Simulation summary

Ba4LaTiNb3O15 (P3m1); DFT (r2SCAN); Vzz(La): -9.83 ×10²¹ V/m²; ηQ(La): 0.00; magnitude of e²qQ/h at the La site: 49.0 MHz; highest zero-field quadrupole resonance frequency of the La nuclei: 10.5 MHz; Vzz(Ti): 1.84 ×10²¹ V/m²; ηQ(Ti): 0.00
Ca4IrGa (C2/c); DFT (r2SCAN); Vzz(Ga): 6.10 ×10²¹ V/m²; ηQ(Ga): 0.81; magnitude of e²qQ/h at the Ga site: 25.2 MHz; highest zero-field quadrupole resonance frequency of the Ga nuclei: 13.9 MHz
BaMoF5 (P212121); r²SCAN+U; Vzz(Ba): 4.44 ×10²¹ V/m²; ηQ(Ba): 0.32; magnitude of e²qQ/h at the Ba site: 25.4 MHz; highest zero-field quadrupole resonance frequency of the Ba nuclei: 12.9 MHz; Vzz(Mo): -3.50 ×10²¹ V/m²; ηQ(Mo): 0.29
Ti8CoAl2 (Immm); DFT (r2SCAN); Vzz(Co): 7.62 ×10²¹ V/m²; ηQ(Co): 0.26; magnitude of e²qQ/h at the Co site: 77.4 MHz; highest zero-field quadrupole resonance frequency of the Co nuclei: 16.5 MHz; Vzz(Al): 0.87 ×10²¹ V/m²; ηQ(Al): 0.81